Simulation summary

monoclinic HfO₂ in P2₁/c, monoclinic, Y–In defect pair (Y_Hf–In_Hf), charge -1, spin 1/2, about C1 symmetry, nucleus: Hf with 7 O at 2.03 to 2.24 Å, 2.13 Å from the atom with the most spin; PBEsol on HSE06 geometries (remark: this charge is never the stable one; the isotropic part lacks core polarization); isotropic component of the ¹⁷⁷Hf hyperfine tensor: -13.4 MHz; ¹⁷⁷Hf anisotropic hyperfine parameter b (A∥ = a + 2b): -0.03 MHz
hafnon (HfSiO₄), Si–Si defect pair (Si_Hf–Si_Hf), charge +1, spin 1/2, about C1 symmetry, nucleus: Hf with 8 O at 1.98 to 2.35 Å, 2.35 Å from the atom with the most spin; HSE06 (remark: the isotropic part lacks core polarization); isotropic component of the ¹⁷⁷Hf hyperfine tensor: -12.0 MHz; ¹⁷⁷Hf anisotropic hyperfine parameter b (A∥ = a + 2b): -0.48 MHz